First-principles data

[LDA on r²SCAN+rVV10 geometries] a free-standing (-101) film of 8 cation layers cut from monoclinic (P21/c) ZrO2, with 2 × (O replaced by 2 F) on each face per 35 Å² cell (remark: not checked against measurements): surface energy (mean of both faces, relative to the crystal and free HF and H2O at 0 K) = -0.49 J/m², energy relative to the bulk monoclinic (P21/c) phase and free HF and H2O at 0 K = -136.2 meV per cation, energy change from the bare film (per O replaced by 2 F, taking up HF and giving off H2O, negative if favorable) = -2.220 eV, magnitude of the difference between its faces' vacuum levels = 0.00 eV
[LDA on r²SCAN+rVV10 geometries] a free-standing (010) film of 6 cation layers cut from non-polar orthorhombic (Pbcn) Hf0.5Zr0.5O2, indexed on a 4.9 × 5.7 × 5.2 Å cell, Hf and Zr in alternate planes, with 1 H2O taken up on each face per 26 Å² cell (remark: the same calculation in r2SCAN+rVV10 missed its lab check; it may have no barrier to the lower form; only metastable): surface energy (mean of both faces, relative to the crystal and free H2O at 0 K) = 0.53 J/m², energy change from the bare film (per H2O taken up, negative if favorable) = -1.608 eV
[LDA on r²SCAN+rVV10 geometries] unsupported (110) nanosheet comprising 5 cationic layers of c-HfO₂ (Fm-3m), symmetry-restricted, without adsorbates (remark: not checked against measurements; keeps its phase only while its symmetry is held): surface energy (mean of both faces) = 1.85 J/m², energy relative to the bulk monoclinic (P21/c) phase = 993.7 meV per cation, magnitude of the difference between its faces' vacuum levels = 0.00 eV
[PBEsol on r²SCAN+rVV10 geometries] a free-standing (100) film of 6 cation layers cut from body-centred tetragonal (P42/mnm) AlN, indexed on a 5.3 × 5.3 × 3.1 Å cell, bare (remark: not checked against measurements): surface energy (mean of both faces) = 1.70 J/m², energy relative to the bulk wurtzite (P63mc) phase = 364.8 meV per cation, energy of the crystal that it was cut from relative to the bulk wurtzite (P63mc) phase = 76.8 meV per cation, magnitude of the difference between its faces' vacuum levels = 0.00 eV
[LDA on r²SCAN+rVV10 geometries] freestanding anatase (I41/amd) TiO₂ (101) slab with 6 cation layers, pristine surface, (2×1) cell (remark: not checked against measurements): surface energy (mean of both faces) = 0.80 J/m², magnitude of the difference between its faces' vacuum levels = 0.01 eV
[PBEsol on r²SCAN+rVV10 geometries] substrate-free GeO₂ film (tetragonal rutile, P42/mnm) with (110) orientation and 4 layers of cations, uncovered surfaces (remark: not checked against measurements): surface energy (mean of both faces) = 1.00 J/m², energy relative to the bulk rutile (P42/mnm) phase = 279.1 meV per cation, magnitude of the difference between its faces' vacuum levels = 0.00 eV